Calculated properties

| formula | symmetry | functional | remark | result | measured |
|---|---|---|---|---|---|
| Gd8Al7SiO24 | P-1 | DFT (r2SCAN) | the magnetic order is undecided | largest atomic moment 6.75 μB; magnetisation 0.00 T; size of the spin polarisation at Fermi level 1 %; lead of parallel spins over the best other order -1 meV per magnetic atom | - |
| LiIrO3 | Pmma | DFT (r2SCAN) | - | largest atomic moment 0.50 μB; magnetisation 0.00 T; size of the spin polarisation at Fermi level 0.00 %; lead of parallel spins over the best other order -11.8 meV per magnetic atom | - |
| Zr35Ti36RhAl36 | R-3m | DFT (r2SCAN) | the magnetic order is undecided | largest atomic moment 0.14 μB; magnetisation 0.00 T; size of the spin polarisation at Fermi level 0.00 % | - |
| La7Ga16OsO36 | Cm | DFT (r2SCAN) | the magnetic order is undecided | largest atomic moment 0.54 μB; magnetisation 0.02 T; lead of parallel spins over the best other order 0.0 meV per magnetic atom | - |
| nickel metasilicate (NiSiO3) | R-3 | r2SCAN+U+rVV10 | - | largest atomic moment 1.69 μB; magnetisation 0.00 T; lead of parallel spins over the best other order -3 meV per magnetic atom | - |
| CaIrCu | Imma | DFT (r2SCAN) | - | largest atomic moment 0.32 μB; magnetisation 0.07 T; size of the spin polarisation at Fermi level 14 %; lead of parallel spins over the best other order 6 meV per magnetic atom | - |
| Hf2Fe3Cu | P63/mmc | DFT (r2SCAN) | - | largest atomic moment 2.37 μB; magnetisation 0.00 T; size of the spin polarisation at Fermi level 0.00 %; lead of parallel spins over the best other order -33 meV per magnetic atom | - |
| SrFeIrO6 | P312 | DFT (r2SCAN) | - | largest atomic moment 2.16 μB; magnetisation 0.00 T | - |
| Fe3Co | P4/mmm | DFT (r2SCAN) | - | largest atomic moment 2.87 μB; magnetisation 2.49 T; size of the spin polarisation at Fermi level 17 %; lead of parallel spins over the best other order 220 meV per magnetic atom | Fe3Co (phase not stated): saturation magnetisation 2.504 T (298 K) |
| Sr7Cu8MgO16 | C2/m | r2SCAN+U | - | largest atomic moment 0.54 μB; magnetisation 0.00 T | - |
| Ba24OsV7O40 | I-4m2 | r2SCAN+U | the magnetic order is undecided | largest atomic moment 0.72 μB; magnetisation 0.06 T; lead of parallel spins over the best other order 0.0 meV per magnetic atom | - |
| Na2Mn(SO4)2 | C2/c | r2SCAN+U+rVV10 | - | largest atomic moment 4.27 μB; magnetisation 0.00 T; lead of parallel spins over the best other order -3 meV per magnetic atom | - |
| Hf6Fe16Si7 | Fm-3m | DFT (r2SCAN) | - | largest atomic moment 2.41 μB; magnetisation 0.00 T; size of the spin polarisation at Fermi level 0.00 %; lead of parallel spins over the best other order -18 meV per magnetic atom | - |
| Sr5Bi3 | P63/mcm | DFT-PBEsol | the magnetic order is undecided | largest atomic moment 0.05 μB; magnetisation 0.03 T; size of the spin polarisation at Fermi level 9 % | - |
| ZrTi3Sb2 | I4mm | DFT (r2SCAN) | the magnetic order is undecided | largest atomic moment 0.11 μB; magnetisation 0.02 T; size of the spin polarisation at Fermi level 16 %; lead of parallel spins over the best other order 0.0 meV per magnetic atom | - |
| FeCoPd6 | P4/mmm | DFT (r2SCAN) | - | largest atomic moment 3.56 μB; magnetisation 0.77 T; size of the spin polarisation at Fermi level 57 %; lead of parallel spins over the best other order 5 meV per magnetic atom | - |
| Magnéli phase tetravanadium heptoxide | - | r2SCANh | - | largest atomic moment 1.44 μB; magnetisation 0.63 T; lead of parallel spins over the best other order 2 meV per magnetic atom | - |
| MnFe6Ge | Fm-3m | DFT (r2SCAN) | - | largest atomic moment 3.83 μB; magnetisation 1.25 T; size of the spin polarisation at Fermi level 11 %; lead of parallel spins over the best other order -23 meV per magnetic atom | - |
| La5Ge4 | Pnma | DFT (r2SCAN) | the magnetic order is undecided | largest atomic moment 0.13 μB; magnetisation 0.04 T; size of the spin polarisation at Fermi level 16 % | - |
| Li3Ti2V3O10 | P-1 | hybrid DFT (HSE06) | - | largest atomic moment 1.49 μB; lead of parallel spins over the best other order -8 meV per magnetic atom | - |
| Ta2N3 | Ia-3 | DFT (r2SCAN) | the magnetic order is undecided | largest atomic moment 0.12 μB; magnetisation 0.06 T; size of the spin polarisation at Fermi level 13 % | - |
| HfTaRe | P4/nmm | DFT (r2SCAN) | the magnetic order is undecided | largest atomic moment 0.27 μB; magnetisation 0.00 T; size of the spin polarisation at Fermi level 0.00 %; lead of parallel spins over the best other order -1 meV per magnetic atom | - |
| iron orthotantalate (FeTaO4) | I41md | DFT (r2SCAN) | - | largest atomic moment 3.88 μB; magnetisation 0.00 T; lead of parallel spins over the best other order -134 meV per magnetic atom | FeTaO4 (P42/mnm): ordered moment 2.96 μB (for Fe, 77 K) |
| La4Ir6O19 | I23 | DFT (r2SCAN) | the magnetic order is undecided | largest atomic moment 0.62 μB; magnetisation 0.00 T; size of the spin polarisation at Fermi level 0.00 %; lead of parallel spins over the best other order -5.3 meV per magnetic atom | - |